Calculated properties

Q: What does HSE06 give for a F_O center in pyrite-type stannic oxide (Pa-3)?
A: The (+/0) charge transition level above the VBM is 2.57 eV and the (+/0) charge transition level below the CBM is 0.00 eV.

Task: estimate the HSE06 result for a V_C center in novgorodovaite (Ca2(C2O4)Cl2·2H2O).
Answer: (+/0) charge transition level above the VBM 1.45 eV and (+/0) charge transition level below the CBM 3.80 eV